Computed values

With optB88-vdW//rev-vdW-DF2, we obtain for the reaction cyclo[CCCHCHCH]* → CCHCHCHC* on Al-terminated Al3Ti(110) (remark: the same calculation in rev-vdW-DF2 missed its lab check) an activation barrier relative to the adsorbed reactant of 0.49 eV.
With RPBE//rev-vdW-DF2, we obtain for MoCl_ads → Mo_ads + Cl_ads on the (111) surface of molybdenum an activation barrier relative to the adsorbed reactant of 0.52 eV.
Calculations on H loss from Ta(NH)Br3* to give TaNBr3* and H* on the N-terminated (10-11) facet of epsilon-TaN with r²SCAN+rVV10//rev-vdW-DF2 (remark: the same calculation in rev-vdW-DF2 missed its lab check) yield an activation barrier relative to the adsorbed reactant of 0.61 eV.
Calculations on Ta(C2H5)F4(ads) → Ta(C2H4)F4(ads) + H(ads) on Al-terminated Al3Ta(110) with r²SCAN+rVV10//rev-vdW-DF2 (remark: the same calculation in rev-vdW-DF2 missed its lab check; the barrier may be too low, as DFT didn't follow the whole path) yield an activation barrier relative to the adsorbed reactant of 0.81 eV.
With optB88-vdW//rev-vdW-DF2, we obtain for the reaction Mo(NH2)* → Mo(NH)* + H* on Mo/N-terminated β-Mo2N(001) (remark: the same calculation in rev-vdW-DF2 missed its lab check) an activation barrier relative to the adsorbed reactant of 1.30 eV.
Calculations on the reaction cyclo[CH(Si)CHCHCHCH]* → (Cp)* + Si* on Si-terminated ZrSi2(021) (axes c < a < b) with optB88-vdW//rev-vdW-DF2 (remark: the same calculation in rev-vdW-DF2 missed its lab check; the saddle has no imaginary mode on a rigid slab) yield an activation barrier relative to the adsorbed reactant of 0.33 eV.
With RPBE//rev-vdW-DF2, we obtain for the formation of CH3* and SiF3* from SiF3CH3* on (021)-oriented C49-TiSi2 with silicon termination (axis convention a < c < b) an activation barrier relative to the adsorbed reactant of 2.31 eV and an ETS relative to the gas-phase reactant of 2.38 eV.
With rev-vdW-DF2, we obtain for the reaction SiH2Cl2* → SiH2Cl* + Cl* on Ni/Si-terminated NiSi(111) precovered with 1.9 acac per nm² (1.54 nm² cell, acac: acetylacetonate) (remark: this method missed its lab check on clean surfaces' barriers) an activation barrier relative to the adsorbed reactant of 0.12 eV, a reverse barrier height, Eb,rev, from products at infinite separation on the surface of 1.13 eV and an ETS relative to the gas-phase reactant of -0.39 eV.
With RPBE//rev-vdW-DF2, we obtain for the reaction Si(CH3)3(N(CH3)2)* → Si(CH3)3* + N(CH3)2* on W(110) (remark: only an estimate, as no saddle converged; the reactant is unbound in this method, so this means little) an activation barrier relative to the adsorbed reactant of 1.04 eV.
Calculations on the CH3NCHC(CH2)O* → CH3NCC(CH2)O* + H* step on the Ni-terminated δ-Ni2Si(100) slab (axes b < a < c) with r²SCAN+rVV10//rev-vdW-DF2 (remark: the same calculation in rev-vdW-DF2 missed its lab check) yield an activation barrier relative to the adsorbed reactant of 0.95 eV.
Calculations on the reaction CHNH2* → NH2* + CH* on N/Ti-terminated TiN(100) with rev-vdW-DF2 (remark: this method missed its lab check) yield an activation barrier relative to the adsorbed reactant of 0.97 eV.
With RPBE//rev-vdW-DF2, we obtain for the reaction Zn(iPr-amd)* → Zn* + iPr-amd* on Co(0001) (iPr-amd: N,N'-diisopropylacetamidinate) an activation barrier relative to the adsorbed reactant of 0.84 eV.
With RPBE//rev-vdW-DF2, we obtain for the MoSi2(10-11) surface reaction SiBr3N(CH3)2* → SiBr2N(CH3)2* + Br* (hexagonal crystal structure, Si-terminated slab) (remark: the saddle is mainly another motion than the bond's breaking; the reactant is unbound in this method, so this means little) an activation barrier relative to the adsorbed reactant of 0.96 eV.
With rev-vdW-DF2, we obtain for decomposition of surface-bound CH3CH to CH2CH* and H* on Ru/Si-terminated CsCl-type RuSi (110) (remark: this method missed its lab check) an activation barrier relative to the adsorbed reactant of 0.37 eV.
Calculations on CCO* → C2* + O* on Rh(111) precovered with 7.9 O/nm² (1.01 nm² cell) with RPBE//rev-vdW-DF2 (remark: the layer rearranges into a higher form than its reference, and a lower one may exist; the search may have missed a lower arrangement of the layer) yield an activation barrier relative to the adsorbed reactant of 4.04 eV, a reverse barrier height, Eb,rev, from products at infinite separation on the surface of 0.78 eV and a ΔEa,app (covered − clean), with gas-phase reference states of 2.14 eV.
Calculations on the fragmentation of surface-bound Mo((CH3)3CN) into adsorbed atomic molybdenum and adsorbed (CH3)3CN on the silicon-terminated Mo5Si3(110) facet with rev-vdW-DF2 (remark: this method missed its lab check; the saddle has no imaginary mode on a rigid slab) yield an activation barrier relative to the adsorbed reactant of 1.44 eV.